{"formula": "Heusler AlZrPd2", "sg": "Fm-3m", "case": "compare: structure", "xc": "PBEsol against the same structure relaxed again", "ΔE (PBEsol) with respect to the trial's reported lower-lying structure [meV/atom]": 26}
{"formula": "hexagonal ZnPdPr", "sg": "P-62m", "case": "compare: structure", "xc": "PBEsol against the same structure relaxed again", "ΔE (PBEsol) with respect to the trial's reported lower-lying structure [meV/atom]": 15}
{"formula": "orthorhombic GaHf", "sg": "Pbcm", "case": "compare: structure", "xc": "PBEsol against the same structure", "ΔE (PBEsol) with respect to the trial's reported lower-lying structure [meV/atom]": 12}
{"formula": "Fe2P-type Pt2Ge", "case": "compare: structure", "xc": "PBEsol against the same structure relaxed again", "ΔE (PBEsol) with respect to the trial's reported lower-lying structure [meV/atom]": 27}